Simulation summary

With PET-OMat-S (machine-learned potential), we obtain for Ca10As5ClBr4 [R-3m] an elastic constant C44 of 14.50 GPa. With DFT (PBE), we obtain for cubic WRu3 [Pm-3m] (lattice fixed to that of NbRu3) an elastic constant C44 of 209.4 GPa, a Poisson's ratio (Hill average) of 0.265, a longitudinal speed of sound in a polycrystal of 5.994 km/s, a transverse speed of sound in a polycrystal of 3.391 km/s and an elastic Debye temperature of 457.2 K. With GFN1-xTB (tight binding), we obtain for Ga5P3As2 [R3m] an elastic constant C44 of 31.87 GPa, a Poisson's ratio (Hill average) of 0.267, a Vickers hardness (empirical estimate) of 5.306 GPa, a longitudinal speed of sound in a polycrystal of 5.095 km/s, a transverse speed of sound in a polycrystal of 2.871 km/s and an elastic Debye temperature of 334.2 K. Calculations on trigonal YInAlN3 [P3m1] with PET-OMat-S (machine-learned potential) yield an elastic constant C44 of 86.42 GPa, a Poisson's ratio (Hill average) of 0.295, a longitudinal speed of sound in a polycrystal of 6.675 km/s, a transverse speed of sound in a polycrystal of 3.599 km/s and an elastic Debye temperature of 521.4 K.